Computed values

1. Sm4SbSe3 (I4/mmm), -2% biaxial strain in the (001) plane: PBEsol out-of-plane strain normal to (001) 0.150 %
2. ZrNiGe4 (P4/mmm), under biaxial strain of -1% in the (001) plane: r2SCAN out-of-plane strain normal to (001) 0.905 %
3. W4Ni (I4/m), -2% biaxial strain in the (001) plane: r2SCAN out-of-plane strain normal to (001) 2.603 %
4. Hf2FePtSb2 (I-42d), under biaxial strain of +2.4% in the (001) plane: HSE06 out-of-plane strain normal to (001) -1.629 %
5. Cu2ZnO4 (I41/a), +1.2% biaxial strain in the (001) plane: r2SCAN out-of-plane strain normal to (001) -1.011 %
6. Zr5Te4 (I4/m), under biaxial strain of -4.5% in the (001) plane: r2SCAN out-of-plane strain normal to (001) 3.822 %
7. UFe2Si2 (I4/mmm), under biaxial strain of +0.75% in the (001) plane: PBEsol out-of-plane strain normal to (001) -0.500 %
8. Ti4CoCu8Al3 (P4/mmm), +1.6% biaxial strain in the (001) plane: PBEsol out-of-plane strain normal to (001) -2.350 %